Computed values

Within r2SCAN+rVV10, wurtzite AlN with Ca on 8.33% of the cation sites and Hf on 8.33% of the cation sites (stress-free, one quasi-random Al40Ca4Hf4N48 cell, single domain) is found to have a clamped-ion e33 of -0.46 C m⁻², an e33 − e33^(0), with e33^(0) the clamped-ion term of 2.19 C m⁻² and a clamped-ion elastic modulus C33 of 420 GPa.
Within r2SCAN+rVV10, polar orthorhombic (Pca21) ZrO2 with Co on 9.38% of the cation sites and compensating vacancies on 4.69% of the O sites (stress-free, one quasi-random Zr29Co3O61 cell, single domain, axis 1 the long one and 3 along the polarization as counted from fluorite) is found to have a clamped-ion e33 of 0.45 C m⁻², an e33 − e33^(0), with e33^(0) the clamped-ion term of -1.21 C m⁻² and a clamped-ion elastic modulus C33 of 402 GPa.
Within r2SCAN+rVV10, Be-Si co-doped wurtzite AlN with 25% Be and 25% Si on the cation sites (stress-free, one quasi-random Al24Be12Si12N48 cell, single domain) is found to have a clamped-ion e33 of -0.53 C m⁻², an e33 − e33^(0), with e33^(0) the clamped-ion term of 1.63 C m⁻² and a clamped-ion elastic modulus C33 of 534 GPa.
Within r2SCAN+rVV10, wurtzite GaN doped with Zn on 18.8% of cation sites and charge-compensated by vacancies on 6.25% of the N sites (stress-free, one quasi-random Ga39Zn9N45 cell, single domain) is found to have a clamped-ion e33 of -0.71 C m⁻², an e33 − e33^(0), with e33^(0) the clamped-ion term of 1.56 C m⁻² and a clamped-ion elastic modulus C33 of 401 GPa.
Within r2SCAN+rVV10, Mg-Mo co-doped wurtzite AlN with 6.25% Mg and 2.08% Mo on the cation sites (stress-free, one quasi-random Al44Mg3MoN48 cell, single domain) is found to have a clamped-ion e33 of -0.43 C m⁻², an e33 − e33^(0), with e33^(0) the clamped-ion term of 2.09 C m⁻² and a clamped-ion elastic modulus C33 of 453 GPa.
HfO2 in the polar orthorhombic Pca2_1 phase ((111) film at -1% biaxial strain, single domain, axis 1 the long one and 3 along the polarization as counted from fluorite) was studied in r2SCAN+rVV10, where its clamped-ion e33 equals 0.63 C m⁻², its e33 − e33^(0), with e33^(0) the clamped-ion term equals -2.16 C m⁻² and its clamped-ion elastic modulus C33 equals 466 GPa.
Within r2SCAN+rVV10, Li-Si co-doped wurtzite GaN with 4.17% Li and 8.33% Si on the cation sites (stress-free, one quasi-random Ga42Si4Li2N48 cell, single domain) is found to have a clamped-ion e33 of -0.83 C m⁻², an e33 − e33^(0), with e33^(0) the clamped-ion term of 1.64 C m⁻² and a clamped-ion elastic modulus C33 of 471 GPa.
Within r2SCAN+rVV10, Mg-Zr co-doped wurtzite GaN with 8.33% Mg and 8.33% Zr on the cation sites (stress-free, one quasi-random Ga40Mg4Zr4N48 cell, single domain) is found to have a clamped-ion e33 of -0.85 C m⁻², an e33 − e33^(0), with e33^(0) the clamped-ion term of 2.10 C m⁻² and a clamped-ion elastic modulus C33 of 418 GPa.